Calculated properties

At the DFT (PBE) level, the (112̄0) surface plane of Al₂NP (No. 156) (film thickness 5.2 Å) shows a valence band maximum below the vacuum level of 5.4 eV. According to PET-OMAD-S (machine-learned potential), Al6N3AsP2 (P31m) has a volume of 15 A^3/atom. When Te (P3121) is measured, the work function is 4.8 eV (photoelectric). At the revTPSS level, the (101̄1) surface plane of trigonal Te (No. 152) (film thickness 8.4 Å) shows a work function of 5.3 eV. According to DFT (PBEsol), the (100) surface of Ta2Se (P4/nmm) (5.0 Å film) has a surface energy γ of 2.0 J m-2. At the DFT (PBE) level, the (101̄0) surface plane of C₂MoTi (No. 166) (film thickness 4.4 Å) shows an average distance from each atom to its closest neighbor of 1.994 Å, a height difference between the highest and lowest nuclei in the film of 3.376 Å and a shortest interatomic contact of 1.907 Å. At the DFT (PBE) level, H₃Li₄N₃Zn (No. 44) shows a B_0 of 56 GPa. At the PET-OMat-S (machine-learned potential) level, the (112̄0) surface plane of ordered Zr₀.₅Ti₀.₅N (No. 187) (film thickness 4.6 Å) shows a surface energy γ of 2.1 J m-2. At the DFT (PBEsol) level, the (110) surface of TaVRu2 (P4/mmm) (8.3 Å film) shows a work function of 4.8 eV. According to BLYP, the (112̄0) surface plane of NNbTa (No. 156) (film thickness 7.8 Å) has a work function of 2.9 eV. According to GFN1-xTB (tight binding), Ta_W in NbSe₄W (No. 164) (1 out of 6) has a density of states within about 0.4 eV of the Fermi energy of 0.713 states/eV per atom. At the r2SCAN meta-GGA level, ordered Al₀.₅Ga₀.₅N (No. 156) shows a lattice constant a of 3.145 Å and a lattice parameter c of 5.096 Å. At the DFT (PBEsol) level, a two-dimensional crystal of AsGeSe shows an electron affinity of 3.8 eV. At the HSE06 hybrid DFT level, the (11-20) surface of BeZnO2 (P3m1) (5.9 Å film) shows a valence band maximum below the vacuum level of 7.3 eV. According to MEAM (force field), the (110) surface plane of B2 AlCo (No. 221) (film thickness 12.1 Å) has a surface energy γ of 1.8 J m-2. According to DFT (PBE), the (110) surface plane of ordered Sc₀.₅Al₀.₅N (No. 123) (film thickness 4.3 Å) (remark: doubtful: it includes the strain energy of another functional's geometry) has a surface energy γ of 1.0 J m-2. At the SevenNet-0 (machine-learned potential) level, CaAgP (P-62m) shows an enthalpy of formation of -0.8 eV atom⁻¹. According to PET-OMat-S (machine-learned potential), Hf_Sc (site 2 of 2) in InN₆Sc₄Y (No. 12) (1 out of 12) has a substitution energy of -0.3 eV. According to PBE+D4, a (112̄0)-oriented slab of AlCaSi (approximately 10 Å thick, indexed in the ordered unit cell, with Ba on the outermost Ca sites) has a density of states within about 0.2 eV of the Fermi energy of 0.483 states/eV per atom. According to optB88-vdW, the (100) surface of LiC (Immm) (10.9 Å film) has a valence band maximum below the vacuum level of 6.1 eV. When CuSbSe2 (Pnma) is measured, the ionisation energy is 4.88 eV (hydrazine solution-processed film). At the DFT (PBE) level, the (010) surface plane of příbramite (CuSbSe₂) (No. 62) (film thickness 4.0 Å) shows a valence band maximum below the vacuum level of 4.9 eV. According to DFT-LDA, the (112̄0) surface plane of C₃Si₂Ta (No. 156) (film thickness 7.9 Å) has a density of states within about 0.2 eV of the Fermi energy of 0.199 states/eV per atom. According to DFT (PBE), Zr_Ti (site 3 of 3) in GeHfSi₃Ti₃ (No. 6) (1 out of 12) has a density of states within about 0.4 eV of the Fermi energy of 0.402 states/eV per atom. At the DFT (PBE) level, the (100) surface plane of GeNiPdSi (No. 31) (film thickness 10.3 Å) (remark: doubtful: it includes the strain energy of another functional's geometry) shows a surface energy γ of 1.4 J m-2. At the DFT (PBEsol) level, Mn substituting for Ti in TiTaO4 (I41md) (25% Mn) shows a total spin moment per cell of 6.8 μ_B and a maximum local spin moment of 4.260 μ_B.